First-principles data

formula; space group; case; method; remark; ¹⁷⁷Hf Fermi contact hyperfine interaction [MHz]; ¹⁷⁷Hf anisotropic hyperfine parameter b (A∥ = a + 2b) [MHz]
HfO2; Pca21; La on Hf's site next to Ta on Hf's site, charge +1, spin 1/2, about C1 symmetry, nucleus: Hf with 7 O at 2.03 to 2.28 Å, 4.0 Å from the atom with the most spin; PBEsol on HSE06 geometries; "a lower, rearranged state exists; the electron may be partly the host's own; the isotropic part lacks core polarization"; 7.34; 5.19